DFT results

Task: estimate the PBEsol ΔSCF on r²SCAN+rVV10 geometries result for a C atom (in a molecule with no bond to the surface; bonded to 2 H, O and C; one of 3 alike) of intact adsorbed B(OEt)3 on OH-terminated α-cristobalite SiO₂(101) bearing 4.9 single Si–OH groups per square nanometer (coverage 0.61 per nm²) (remark: not checked against measurements).
Answer: core-level C 1s binding-energy shift (relative to C bonded to 2 H, O and C in gaseous B(OEt)3) 0.39 eV

Task: estimate the LAK ΔSCF on r²SCAN geometries result for an O atom (bonded to 1 Si at 1.64 Å and 2 W at 2.07 to 2.20 Å; 2.5 Å from the defect's centre; 1.6 Å into the amorphous SiO2 from the electrode's outer plane) at a W vacancy (in the electrode's outer plane) in a stack of W(110)/a-SiO₂/W(110) MIM structure with 1.8 added oxygen atoms per nm² (remark: atoms' shifts narrowly missed their lab check; one small model of the interface; the stack has a lower, rebuilt form; the shift's zero is unsure by a few tenths of an eV).
Answer: O 1s BE shift (reference: mean peak position in defect-free amorphous SiO₂, 3–5.5 Å from the metal) -1.25 eV

Q: What does B3LYP-D4/C-PCM with no outer waters give for aqueous [AsO2(HPO4)(OH)]²⁻ (tetrahedral, singlet, ligand bound by 1 phosphoryl O, protonated at phosphoryl O; ligand, in any protonation state: phosphate)?
A: The arsenic–phosphoryl O bond length is 1.814 angstrom, the d_min(As=O) is 1.646 angstrom, the longest As–O_oxo bond length is 1.668 angstrom and the As–OH bond length is 1.772 angstrom.

Task: estimate the harmonic transition-state theory on optB88-vdW//rev-vdW-DF2 result for the reaction Ru(Me-amd)2(CO)2* → Ru(Me-amd)2(CO)* + CO* on Al-terminated RuAl(100) precovered with 2.5 CH3 per nm² (1.61 nm² cell, Me-amd: N,N'-dimethylacetamidinate) (remark: the same calculation in rev-vdW-DF2 missed its lab check on clean surfaces' barriers; the barrier may be far too high, as the path may not begin at the reactant's lowest pose; the saddle has no imaginary mode on a rigid slab; any barrier to entering the layer is left out; DFT didn't follow the whole path; may be too fast, as any rise to the separated fragments isn't counted).
Answer: log10 of the reactive sticking probability at 300 °C, assuming no blocking by the layer 0.0

Task: estimate the r²SCAN+rVV10 result for the reaction Si-O + H2 → Si-H + H-O of one molecule with one Si-O bond in amorphous-phase Zn₂SiO₄ (at one 1.6 Å bond picked as typical, with the attacked Si bonded to 4 O, and the leaving O to 1 Si and 2 Zn at angles of 96° and 149° to the bond) (remark: a learned potential made the glass; reducing the cations instead may be far more favourable; the attacked bond doesn't fully break).
Answer: calculated zone-center band gap of the transition-state supercell 2.49 eV and calculated product-state energy gap of the cell at the Gamma point 2.63 eV

Task: estimate the HSE06 on r²SCAN geometries result for an O atom (bonded to 2 In, 1 Ga and 1 Zn; 3.27 Å from the defect) at an O vacancy (charge 0; the missing O was bonded to 2 In and 1 Ga; nearest metals Ga at 1.4 Å, In at 2.0 Å, In at 2.0 Å, Ga at 3.1 Å and Zn at 3.1 Å) in a-InGaZnO₄ (low density, 4.75 g/cc) (remark: such values missed their lab check; a learned potential made the glass).
Answer: ¹⁷O NMR quadrupolar coupling parameter C_Q 4.33 MHz

Task: estimate the r²SCAN result for an O atom (bonded to 1 In, 1 Ga and 1 Zn; 2.75 Å from the defect) at an O vacancy with one H 3.5 Å away (charge -1; as H on metal; the missing O was bonded to 3 In and 1 Zn; the metals nearest to the vacant site are In at 1.9 Å, In at 2.2 Å, In at 2.2 Å, In at 2.4 Å and Zn at 2.9 Å) in a-InGaZnO (In:Ga:Zn = 4:2:3) (remark: such values missed their lab check; a learned potential made the glass; it may ionize in a larger cell; metals trap two of the electrons, and in HSE06 such forms are almost never as stable as charge +1).
Answer: ¹⁷O NMR quadrupolar coupling parameter C_Q 4.81 MHz and EFG tensor asymmetry 0.44

Q: What does r²SCAN-D4//ωB97X-D3(BJ) give for the gas-phase dissociative electron attachment e⁻ + NbCl4(OSiMe3) → NbCl4 + OSiMe3⁻ (remark: not checked against measurements)?
A: The thermochemical onset at 0 K is 1.30 eV.

Q: What does r²SCAN with a full core hole give for an O atom (of a hydroxyl; neighbours In at 2.16 Å (which has 6 O), In at 2.20 Å (5 O), Ga at 2.26 Å (6 O); H at 0.989 Å; 0.99 Å from the defect) at interstitial H (charge +1; as a hydroxyl; nearest metals Ga at 2.3 Å, In at 2.5 Å, In at 2.5 Å, Ga at 2.7 Å and Ga at 2.9 Å) in a-In-Ga-O (cation ratio In:Ga = 1:2) (1 eV broadening, energy scale calibrated to ZnO's measured peak) (remark: such values missed their lab check; a learned potential made the glass)?
A: The X-ray absorption onset E_onset at the O K edge (0.25 Mb criterion) is 533.31 eV, the centre of gravity of the oxygen K-edge X-ray absorption spectrum over 528–548 eV is 539.35 eV, the photon energy of the 1st of 2 absorption maxima at the oxygen K edge is 537.4 eV and the photon energy of O K-edge absorption peak 2 of 2 is 540.1 eV.

Q: What does r²SCAN+rVV10 give for a C atom (in C11H10Co2O5; bonded to O and Co; one of 5 alike) of the adsorbed product of the step CCTBA → CO* + C11H10Co2O5* (CCTBA dissociates at its Co-C bond) on clean (0001)-oriented α-Al₂O₃ surface (coverage 0.73 per nm²) (remark: the product may have lower forms)?
A: The C–O bond length is 1.15 angstrom, the C–Co bond length is 1.76 angstrom and the perpendicular height above the outermost heavy atom of the adsorbate-free substrate is 2.8 angstrom.

Task: estimate the PBEsol ΔSCF on r²SCAN geometries result for an N atom (bonded to 5 Ti at 2.10 to 2.18 Å and 1 Hf at 2.17 Å; 3.0 Å from the defect's centre; in the electrode's outer plane) at an N vacancy (in the electrode's outer plane) in a stack of m-phase HfO₂(010) film between TiN(001) contacts (remark: atoms' shifts narrowly missed their lab check; one small model of the interface; the stack has a lower, rebuilt form).
Answer: N 1s BE (vs. E_F, calibrated to one measured line) 397.59 eV, N 1s core-level shift (CLS) referenced to the mean binding energy within the electrode in the absence of the defect 0.33 eV, N 1s initial-state shift with respect to the average binding energy in the electrode interior of the defect-free stack 0.20 eV and core-hole relaxation part of the N 1s chemical shift with respect to the average line inside the electrode in the pristine structure 0.13 eV

Task: estimate the r²SCAN result for an O atom (of a hydroxyl; neighbours Zn at 1.97 Å (which has 4 O), Zn at 2.00 Å (4 O), Zn at 2.05 Å (4 O); H at 1.017 Å; 1.02 Å from the defect) at two interstitial H from a split H2 (charge 0; as one H on metal and a hydroxyl; the metals nearest to either H are Zn at 1.6 Å, Zn at 2.3 Å, Zn at 2.4 Å, Zn at 2.4 Å and Zn at 2.6 Å) in a-In-Zn-O (cation ratio In:Zn = 1:3) (remark: not checked against measurements; a learned potential made the glass; with the core hole its sign may differ).
Answer: initial-state O 1s core-level binding energy shift relative to the O average in the defect-free film 1.58 eV and change in the atom's initial-state O 1s binding energy on introducing the defect 1.70 eV